rhombohedral La6RuIr2Au [R3, #146] was studied in r2SCAN, where its D(EF) with spin-orbit interaction equals 0.69 per eV per atom. Within r2SCAN, tetragonal Hf3Pd12Zn [P4/mmm, #123] is found to have a ΔHf of -0.77 eV per atom. monoclinic CaMgCu [P2_1/c, #14] was studied in r2SCAN, where its mean atoms-in-molecules (AIM) charge on Ca equals 1.30 e, its mean atoms-in-molecules (AIM) charge on Mg equals 0.86 e and its mean atoms-in-molecules (AIM) charge on Cu equals -2.16 e. trigonal CrMnAs2 [P-3m1, #164] was studied in r2SCAN, where its site-resolved magnetic moment (Cr) equals 3.15 μ_B, its site-resolved magnetic moment (Mn) equals 3.84 μ_B and its site-resolved magnetic moment (As) equals -0.20 μ_B. Within r²SCAN shifted to the HSE06 gap, trigonal BaPdWO6 [P312, #149] is found to have a no(589 nm) of 2.44 and a n (E ∥ c, λ = 589 nm) of 2.16. Within r2SCAN, monoclinic Ti6Co2N [P2_1/c, #14] is found to have a N(EF) of 0.74 per eV per atom. CsNa2MoF6 [P21/c] was studied in r²SCAN+U, where its mean atoms-in-molecules (AIM) charge on Cs equals 0.92 e, its mean atoms-in-molecules (AIM) charge on Na equals 0.91 e, its mean atoms-in-molecules (AIM) charge on Mo equals 2.15 e and its mean atoms-in-molecules (AIM) charge on F equals -0.82 e. Within r2SCAN, Sr2Cu2ZnO2Se2 [I4/mmm] is found to have an average electron effective mass of 0.19 m_0. BaEu2CoO5 [Immm] was studied in r²SCAN+U, where its (ρλ)_max (worst transport axis) equals 135 ×10⁻¹⁶ Ω m² and its current spin polarization equals 100 %. Within r2SCAN, cubic thorium (Th) [Im-3m, #229] is found to have a wavelength of the reflectance dip of 610 nm and a dip reflectivity R_dip of 73 %. monoclinic NiTi(PO4)2 [P2_1/m, #11] was studied in r²SCAN+U, where its O 2p orbital occupancy per atom equals 5.0 and its normalized first moment of the occupied O 2p projected density of states about the VBM equals -3.18 eV. tetragonal Ni4Cu5 [I4/mmm, #139] was studied in r2SCAN, where its dNN(Cu–Cu) equals 2.48 Å and its dNN(Ni–Ni) equals 2.49 Å.